formula & space group & case & method & remark & result \\
\hline
zircon-type HfSiO4 & - & Si-on-Hf antisite defect adjacent to P incorporated on the Si sublattice, defect charge of +1 & r²SCAN & such values missed their lab check & initial-state O 1s binding-energy shift from the perfect crystal (mean over 2 atoms 1.6 Å from the defect's centre) 0.43 eV; initial-state O 1s binding-energy shift from the perfect crystal (one atom 1.9 Å from the defect's centre) 0.95 eV; initial-state O 1s binding-energy shift from the perfect crystal (one atom 2.3 Å from the defect's centre) -0.30 eV; initial-state O 1s binding-energy shift from the perfect crystal (mean over 2 atoms 2.4 Å from the defect's centre) 0.96 eV; initial-state O 1s binding-energy shift from the perfect crystal (one atom 3.0 Å from the defect's centre) 0.91 eV; initial-state O 1s binding-energy shift from the perfect crystal (one atom 3.1 Å from the defect's centre) 0.92 eV \\
monoclinic ZrO2 & P2_1/c, monoclinic & Si incorporated on the Zr sublattice adjacent to Si incorporated on the Zr sublattice, defect charge of 0 & r²SCAN & such values missed their lab check & initial-state O 1s binding-energy shift from the perfect crystal (one atom 4.9 Å from the defect's centre) 0.33 eV \\
HfZrO4 & Pc & Sc on Hf's site next to a vacancy of O, polar orthorhombic phase, Hf and Zr in alternate (001) planes, charge -1, on the O site with 2 Hf at 2.13 to 2.25 Å and 2 Zr at 2.13 to 2.26 Å & r²SCAN & such values missed their lab check & initial-state O 1s binding-energy shift from the perfect crystal (one atom 2.0 Å from the defect's centre) -0.27 eV; initial-state O 1s binding-energy shift from the perfect crystal (mean over 2 atoms 2.1 Å from the defect's centre) -0.30 eV; initial-state O 1s binding-energy shift from the perfect crystal (one atom 2.9 Å from the defect's centre, the lower in value of 2 sorts there) -0.27 eV; initial-state O 1s binding-energy shift from the perfect crystal (one atom 2.9 Å from the defect's centre, the higher in value of 2 sorts there) -0.03 eV; initial-state O 1s binding-energy shift from the perfect crystal (one atom 3.0 Å from the defect's centre) -0.32 eV; initial-state O 1s binding-energy shift from the perfect crystal (one atom 3.1 Å from the defect's centre) -0.12 eV \\
hexagonal La2O3 & P-3m1 & Ge on La's site next to Ge on La's site, charge 0 & r²SCAN & such values missed their lab check & initial-state O 1s binding-energy shift from the perfect crystal (one atom 4.3 Å from the defect's centre) -0.40 eV; initial-state O 1s binding-energy shift from the perfect crystal (one atom 4.4 Å from the defect's centre) -0.34 eV; initial-state O 1s binding-energy shift from the perfect crystal (one atom 4.5 Å from the defect's centre) -0.19 eV; initial-state O 1s binding-energy shift from the perfect crystal (one atom 4.9 Å from the defect's centre) -0.03 eV \\
zircon (ZrSiO4) & - & H in an interstitial position adjacent to an O-site vacancy, defect charge of -3 & r²SCAN & such values missed their lab check & initial-state O 1s binding-energy shift from the perfect crystal (one atom 4.3 Å from the defect's centre, the higher in value of 2 sorts there) -1.49 eV \\
m-HfO2 & - & Si incorporated on the Hf sublattice adjacent to La incorporated on the Hf sublattice, defect charge of -1 & r²SCAN & such values missed their lab check & initial-state O 1s binding-energy shift from the perfect crystal (one atom 4.1 Å from the defect's centre) -0.67 eV \\
alpha-Al2O3 & - & Co in an interstitial position, defect charge of -1 & r²SCAN & such values missed their lab check & initial-state O 1s binding-energy shift from the perfect crystal (one atom 2.9 Å from the defect's centre) -0.46 eV \\
anatase (TiO2) & - & Zn incorporated on the Ti sublattice, defect charge of 0 & r²SCAN & such values missed their lab check; metastable, as the same atoms form a lower defect & initial-state O 1s binding-energy shift from the perfect crystal (one atom 4.0 Å from the defect's centre) 1.95 eV \\
cubic Sc2O3 & Ia-3, cubic & Zr incorporated on the Sc sublattice adjacent to Al incorporated on the Sc sublattice, net charge +1, on 6-fold Sc (Sc–O distance 2.12 Å) and 6-fold Sc (Sc–O distances 2.08 to 2.16 Å) sites & r²SCAN & such values missed their lab check & initial-state O 1s binding-energy shift from the perfect crystal (one atom 0.8 Å from the defect's centre) 0.45 eV; initial-state O 1s binding-energy shift from the perfect crystal (one atom 2.4 Å from the defect's centre) 0.07 eV; initial-state O 1s binding-energy shift from the perfect crystal (mean over 2 atoms 2.5 Å from the defect's centre) 0.57 eV; initial-state O 1s binding-energy shift from the perfect crystal (one atom 2.6 Å from the defect's centre) 0.05 eV; initial-state O 1s binding-energy shift from the perfect crystal (one atom 2.8 Å from the defect's centre) 0.09 eV; initial-state O 1s binding-energy shift from the perfect crystal (one atom 2.9 Å from the defect's centre) 0.52 eV \\
bixbyite Y2O3 & - & Zr incorporated on the Y sublattice adjacent to Hf incorporated on the Y sublattice, 0 charge state, on the yttrium site with 6 oxygen neighbors between 2.25 and 2.33 Å & r²SCAN & such values missed their lab check & initial-state O 1s binding-energy shift from the perfect crystal (one atom 1.3 Å from the defect's centre) -0.01 eV; initial-state O 1s binding-energy shift from the perfect crystal (one atom 2.6 Å from the defect's centre) 0.24 eV; initial-state O 1s binding-energy shift from the perfect crystal (mean over 2 atoms 2.7 Å from the defect's centre) 0.30 eV; initial-state O 1s binding-energy shift from the perfect crystal (one atom 2.8 Å from the defect's centre, the lower in value of 2 sorts there) 0.08 eV; initial-state O 1s binding-energy shift from the perfect crystal (one atom 2.8 Å from the defect's centre, the higher in value of 2 sorts there) 0.37 eV; initial-state O 1s binding-energy shift from the perfect crystal (mean over 2 atoms 3.1 Å from the defect's centre) 0.29 eV \\
rhombohedral AlLaO3 & - & O-site vacancy adjacent to N incorporated on the O sublattice, defect charge of +3 & r²SCAN & such values missed their lab check & initial-state O 1s binding-energy shift from the perfect crystal (one atom 3.3 Å from the defect's centre) 0.59 eV; initial-state O 1s binding-energy shift from the perfect crystal (one atom 3.4 Å from the defect's centre) 0.60 eV; initial-state O 1s binding-energy shift from the perfect crystal (one atom 3.5 Å from the defect's centre) 0.31 eV; initial-state O 1s binding-energy shift from the perfect crystal (one atom 3.7 Å from the defect's centre) 0.55 eV; initial-state O 1s binding-energy shift from the perfect crystal (one atom 4.8 Å from the defect's centre) 0.59 eV \\
α-quartz GeO2 & P3_121, trigonal & Y incorporated on the Ge sublattice adjacent to Y incorporated on the Ge sublattice, defect charge of 0 & r²SCAN & such values missed their lab check & initial-state O 1s binding-energy shift from the perfect crystal (one atom 4.1 Å from the defect's centre, the higher in value of 2 sorts there) -1.60 eV; initial-state Ge 2p binding-energy shift from the perfect crystal (one atom 4.9 Å from the defect's centre) 0.24 eV \\